Calculated properties

Na2Al2O(BO3)2 [P-31c]; r2SCAN + SOC; valence-band spin splitting 0.00 meV; α (VB spin splitting) 0.00 eV Å; spin-splitting energy ΔE (CB) 0.00 meV; spin-splitting parameter α of the conduction band 0.00 eV Å
HfZrAg4 [P4/mmm]; r²SCAN; unscreened plasma frequency 3.12 eV; RMS Fermi velocity 4.69 ×10⁵ m/s; bulk resistivity × electron mean free path 25.0 ×10⁻¹⁶ Ω m²; ωp,min 2.57 eV; highest plasma frequency ωp in any direction 3.36 eV; resistivity × MFP along the best axis 21.1 ×10⁻¹⁶ Ω m²